Calculated properties

We ran DFT (PBEsol) on K$_2$GeCl$_6$ [#87] (shear strain of +4.5% between the [100] and [001] directions) (remark: without LO-TO splitting) and found that its highest-frequency Γ mode without LO–TO splitting is 308 cm-1.

We ran optB88-vdW on HfSSe [P3m1] (at 8 GPa) and found that its V/N is 20.6 Å^3/atom.

We ran r2SCAN meta-GGA on CrB-type ScSi ([010] axis strained uniaxially by -1%) and found that its largest Sc–ligand distance in the first coordination shell is 2.938 Å and its mean transverse normal strain is 0.144 %.

When LiHfPtAl [#216] is calculated with B1WC, the theoretical band-gap energy is 2.09 eV.

When HfZr$_2$GeO$_8$ [#12] is calculated with r2SCAN meta-GGA, the bulk modulus is 223 GPa.

When Mg3Ir2Cu [Cmmm] is calculated with AM05, the mean density of states in a window of roughly ±0.2 eV centred on E$_F$ is 0.238 states/eV per atom.

We ran PET-MAD-S 1.6 (machine-learned potential) on Ti4S7Te [R3m] and found that its V/N is 20.7 Å^3/atom.

We ran r²SCAN+rVV10 on Zr$_3$S$_4$Se$_2$ [#156] and found that its V/N is 23.8 Å^3/atom.

We ran HSE06 hybrid DFT on Ta$_2$W$_3$C$_5$ [#38] (remark: doubtful: it includes the strain energy of another functional's geometry) and found that its E$_{form}$ is -0.20 eV atom⁻¹.

We ran WC on Al$_2$BP$_3$ [#119] (remark: doubtful: it includes the strain energy of another functional's geometry) and found that its E$_{form}$ is -0.33 eV atom⁻¹.

We ran HSE06 hybrid DFT on Fe$_4$AsP$_3$Te$_4$ [#1] and found that its mean nearest-neighbour (NN) distance of arsenic for a coordination number of 3 is 2.300 Å.

We ran r²SCAN-L on C2 In1 Sc4 Si1 [P-6m2, No. 187] (on the lattice of Sc4InGeC2) and found that its mean density of states in a window of roughly ±0.2 eV centred on E$_F$ is 0.394 states/eV per atom.

We ran MS-PBEl on stannite Cu$_2$CdSnS$_4$ and found that its E$_{form}$ is -0.33 eV atom⁻¹.

We ran AK13 on LiNbO3-type ZnSnO3 [R3c] (+4.5% uniaxial strain along [1-100], other dimensions held) and found that its average high-frequency dielectric constant is 4.225 and its mean long-wavelength refractive index is 2.056.

When Mo$_2$BGa [#194] is calculated with r²SCAN+SOC, the V/N is 13.5 Å^3/atom.

We ran r2SCAN meta-GGA on LiAlSiO$_4$ [#82] (remark: doubtful) and found that its reciprocal of the direction-averaged inverse hole effective mass is 5.636 m0.

We ran r2SCAN meta-GGA on LaCuP [#194] and found that its theoretical band-gap energy is 0.00 eV.

We ran r2SCAN meta-GGA on MgGe$_2$S$_2$Se [#71] and found that its E$_{form}$ is -0.59 eV atom⁻¹.

When RhCoP [#216] is calculated with DFT (PBEsol), the elastic constant C$_{44}$ is 61.66 GPa, the isotropic Poisson ratio (VRH) is 0.331, the longitudinal sound velocity v$_l$ (polycrystalline) is 6.602 km/s, the polycrystalline transverse sound velocity is 3.317 km/s and the Debye temperature Θ$_D$ from the average sound velocity is 477.8 K.

When MgZn$_3$Zr$_4$Rh$_4$ [#107] is calculated with r2SCAN meta-GGA, the cell length a is 4.615 Å, the unit-cell parameter c is 18.79 Å, the crystallographic density D$_x$ is 8.273 g/cm3, the mean nearest-neighbor separation is 2.719 Å, the shortest bond length from Zr to its first coordination sphere is 2.743 Å and the largest Zr–ligand distance in the first coordination shell is 3.614 Å.

We ran DFT (PBEsol) on NaYSeTe [R3m] and found that its elastic constant C$_{13}$ is 21.05 GPa, its elastic constant C$_{33}$ is 50.53 GPa, its elastic constant C$_{44}$ is 20.67 GPa, its isotropic Poisson ratio (VRH) is 0.242, its longitudinal sound velocity v$_l$ (polycrystalline) is 3.731 km/s and its polycrystalline transverse sound velocity is 2.176 km/s.

We ran BEEF-vdW on Na$_2$Cu$_2$HfTe$_4$ [#12] and found that its V/N is 26.3 Å^3/atom.

We ran r²SCAN+D3(BJ) on NaAlSe$_2$O$_8$ [#12] and found that its average high-frequency dielectric constant is 2.736 and its mean long-wavelength refractive index is 1.654.

We ran HISS+SOC on chalcopyrite ZnSnP$_2$ ([110] axis strained uniaxially by +1.5%) and found that its theoretical direct band gap is 1.976 eV. As measured, unstrained ZnSnP2 (I-42d) has a band gap of 1.66 eV (298 K, direct).